## low-density non-crystalline InGaZnO4 (mass density 5.24 g/cm³), Zn atom (neighbours O at 1.81, 1.83 and 2.02 Å; nearest metal Ga at 3.02 Å; 2.45 Å from the defect) at an O vacancy (charge +1; the missing O was bonded to 1 Ga and 3 Zn; nearest metals Ga at 1.8 Å, Zn at 2.5 Å, Zn at 2.5 Å, Zn at 2.7 Å and Zn at 3.7 Å)
HSE06 on r2SCAN geometries results
remark: a learned potential made the glass; this form is never the stable one in HSE06
net s spin on the atom (in its PAW sphere): 0.000 electrons
net p spin on the atom (in its PAW sphere): 0.005 electrons
net d spin on the atom (in its PAW sphere): 0.008 electrons